TiMo2 (I4/mmm), (110) surface, 6.6 Å film by HSE06 => work function φ 4.67 eV
LaYPt2 (Amm2, #38), (010) surface plane, 3.8 Å film by r2SCAN => work function φ 2.60 eV
Ir2Rh (P-3m1, #164), (10-11) surface plane, 11.0 Å film by r2SCAN+SOC => work function φ 5.26 eV
Pd6Au5Al (Immm, #71), (001) surface plane, 18.7 Å film by r2SCAN+SOC => work function φ 5.12 eV
Pd4Ni, (001)-cut slab, about 9 Å thick ({100} on the underlying cubic axes), with Li for the outermost Pd by r2SCAN => work function φ 2.99 eV
La, (0001)-cut slab, about 15 Å thick, with Ca for the outermost La by r2SCAN => work function φ 3.18 eV
Y4Sc3 (I4/mmm, #139), (101) surface plane, 13.6 Å film by PBEsol => work function φ 3.13 eV
LaScPt2Zn (I-4m2, #119), (100) surface plane, 8.1 Å film by rev-vdW-DF2 => work function φ 3.66 eV
SrPt2Ge (P63/mmc, #194), (10-10) surface plane, 11.3 Å film by r2SCAN+SOC => work function φ 3.81 eV
Y3Rh2NiIn3 (P-62m, #189), (10-10) surface plane, 6.4 Å film by r2SCAN+rVV10 => work function φ 3.33 eV
NiCu4Al2 (Cm), (010) surface, 3.6 Å film by r2SCAN => work function φ 4.45 eV
TaNbIn (I4mm), (100) surface, 6.9 Å film by N12 => work function φ 3.29 eV